Computed values

trigonal Rh$_2$FeSr$_4$O$_9$ (No. 150) / r2SCAN+U / electron density-of-states effective mass 6.2 mₑ / 300 K effective density of conduction-band states N$_C$ 3.9e+20 cm^-3 / ΔE to next CB (same spin) 0.01 eV / ΔE from CBM to opposite-spin CBM 0.02 eV / hole effective mass 9.6 mₑ / valence band DOS mass 9.8 mₑ
triclinic C$_{17}$H$_{16}$N$_2$S (No. 2) / r2SCAN+rVV10 / electron density-of-states effective mass 7.9 mₑ / 300 K effective density of conduction-band states N$_C$ 5.6e+20 cm^-3 / splitting between the lowest and second-lowest conduction bands 0.03 eV / hole effective mass 5.0 mₑ / valence band DOS mass 8.1 mₑ / valence band effective density of states N$_v$ at 300 K 5.7e+20 cm^-3
orthorhombic Tb$_2$TeSe$_2$ (No. 71) / r2SCAN+rVV10 / electron density-of-states effective mass 0.50 mₑ / 300 K effective density of conduction-band states N$_C$ 8.8e+18 cm^-3 / splitting between the lowest and second-lowest conduction bands 0.82 eV / hole effective mass 0.52 mₑ / valence band DOS mass 1.1 mₑ / valence band effective density of states N$_v$ at 300 K 3e+19 cm^-3
monoclinic Pu$_2$CeK$_3$S$_6$ (No. 12) / r2SCAN+rVV10 / electron density-of-states effective mass 8.6 mₑ / 300 K effective density of conduction-band states N$_C$ 6.3e+20 cm^-3 / ΔE to next CB (same spin) 0.01 eV / ΔE from CBM to opposite-spin CBM 0.86 eV / valence band DOS mass 16 mₑ / valence band effective density of states N$_v$ at 300 K 1.7e+21 cm^-3